Calculated properties

a single Au adatom on Pt(111) under 1.5% of biaxial compression
functional: r2SCAN+rVV10
remark: the program warned about an electronic state
nearest-neighbor Pt distance at the lowest-energy site: 2.66 Å
perpendicular height over the clean surface's highest atom, in the most favorable site: 2.07 Å
Bader charge at the lowest-energy site: 0.04 e
size of the adatom's Hirshfeld spin moment at its lowest-energy binding site: 0.00 Bohr magnetons
ΔE_hcp-fcc: 0.108 eV